Calculated properties

formula, symmetry, theory, result
Al3N5ZnZr, R3m, HSE06, calculated E_gap 2.47 eV
stibioclaudetite (AsO3Sb), -, the Bethe-Salpeter equation (on r²SCAN's bands), total oscillator strength density of the lowest-lying bright exciton 0.91 per nm³; energy of the lowest singlet exciton relative to the lowest triplet 457.9 meV; oscillator strength of the first bright exciton along its strongest polarization direction 2.7 per nm³; lowest singlet exciton binding energy from the Bethe–Salpeter equation 0.465 eV; energy of the first bright exciton relative to the lowest singlet exciton 81 meV
CdSbTl, Pnma, HISS, band gap calculated with HISS 0.00 eV
O6SSb2, C2/c, HSE06, calculated E_gap 4.97 eV